Computed values

Calculations on Ag8BeAl7O16 (silver beryllium aluminum oxide) [R-3m, no. 166] with r2SCAN yield a theoretical density of 6.32 g/cm^3, an energy above the lowest-energy combination of other phases of 55 meV per atom, a cohesive energy of 5.09 eV per atom and a density of states at the Fermi energy of 0.24 per eV per atom.

Calculations on Ba2NaO6 [P42/mnm, no. 136] with r2SCAN yield a theoretical density of 4.27 g/cm^3, an energy above the lowest-energy combination of other phases of 103 meV per atom, a cohesive energy of 4.04 eV per atom and a density of states at the Fermi energy of 0.23 per eV per atom.

Calculations on TiFe40Zn7 [Cm] with r2SCAN yield a theoretical density of 7.81 g/cm^3, an energy above the lowest-energy combination of other phases of 27 meV per atom, a cohesive energy of 4.20 eV per atom and a density of states at the Fermi energy of 0.64 per eV per atom.

With r²SCAN+U+rVV10, we obtain for Cu13O7 (copper oxide) [C2/m, no. 12] a theoretical density of 5.98 g/cm^3 and an energy above the lowest-energy combination of other phases of 47 meV per atom.

With r²SCAN+rVV10, we obtain for AlAsGe2O8 [Immm, no. 71] a theoretical density of 5.72 g/cm^3 and a cohesive energy of 5.21 eV per atom.

Calculations on Ni3V2O8 (nickel vanadium oxide) [Pmna, no. 53] with r²SCAN+U yield a theoretical density of 4.85 g/cm^3 and an energy above the lowest-energy combination of other phases of 18 meV per atom. When Ni3V2O8 (Cmce) is measured, the density is 4.86 g/cm³ (powder, X-ray density, X-ray and neutron diffraction).

Calculations on BrC7Ga4Sc2Zr10 [R-3m, no. 166] with r2SCAN yield a theoretical density of 6.12 g/cm^3, a cohesive energy of 6.39 eV per atom and a density of states at the Fermi energy of 0.277 per eV per atom.

With r²SCAN+rVV10, we obtain for LiRhCdSn intermetallic [P63mc, no. 186] a theoretical density of 8.08 g/cm^3, an energy above the lowest-energy combination of other phases of 124 meV per atom, a cohesive energy of 3.36 eV per atom and a density of states at the Fermi energy of 0.38 per eV per atom.

With r²SCAN+rVV10, we obtain for sodalite-type SeZn a theoretical density of 4.27 g/cm^3, an energy above the lowest-energy combination of other phases of 179 meV per atom and a cohesive energy of 2.84 eV per atom. Experiment gives SeZn (F-43m) a cohesive energy of 2.58 eV per atom (printed per chemical bond, four bonds per atom pair). Experiment gives SeZn (cubic, F-43m) a density of 5.266 g/cm³ (300 K).

With r²SCAN+rVV10, we obtain for AlGeO6Sb [P42nm, no. 102] a theoretical density of 5.97 g/cm^3, an energy above the lowest-energy combination of other phases of -11 meV per atom and a cohesive energy of 5.31 eV per atom.

With r2SCAN, we obtain for ZrOSe [P4/nmm] a theoretical density of 6.86 g/cm^3, an energy above the lowest-energy combination of other phases of 58 meV per atom and a cohesive energy of 6.29 eV per atom.

With r²SCAN+U, we obtain for O5STi [P4/n, no. 85] a theoretical density of 3.36 g/cm^3 and an energy above the lowest-energy combination of other phases of 39 meV per atom. Measurements on O5STi (phase not stated) find a density of 2.96 g/cm³.